DFT results

Crystal & Symmetry & Case & Functional & Remark & Result & lab value \\
\hline
ZrHf$_{3}$Al$_{2}$N$_{2}$ & No. 156 & substitutional Ga on the Al site (Ga$_{\mathrm{Al}}$) (next to 6 Al and 6 Hf), 12.5% Ga & DFT-PBEsol & - & lattice constant a 3.179 Å; lattice constant c 14.18 Å; mean distance from the doped site to its 12 nearest neighbours 3.045 Å; change in volume per atom -0.211 % & - \\
LiNbO3-type InFeO$_{3}$ & - & substitutional Cd on the Fe site (Cd$_{\mathrm{Fe}}$), 25% Cd & DFT-r2SCAN & not the ground state; doubtful: the run may have ended in a false, metastable or unconverged electronic or spin state & lattice constant a 5.344 Å; lattice constant c 14.21 Å; change in volume per atom 2.111 % & - \\
rock-salt SnP & Fm-3m & - & DFT-PBEsol & - & lattice constant a 5.513 Å; density 5.933 g/cm³; mean distance to the nearest neighbour 2.757 Å; mean distance from P to its 6 nearest neighbours 2.757 Å & a = 5.536 Å (NaCl type, high-pressure phase quenched to ambient, powder X-ray diffraction), density = 5.86 g/cm³ (NaCl type, high-pressure phase quenched to ambient, powder X-ray diffraction) \\
FeSi-type ruthenium monosilicide & No. 198 & substitutional Fe on the Ru site (Fe$_{\mathrm{Ru}}$), 25% Fe & DFT-PBE & - & lattice constant a 4.674 Å; mean distance from the doped site to its 13 nearest neighbours 2.663 Å; change in volume per atom -3.836 % & - \\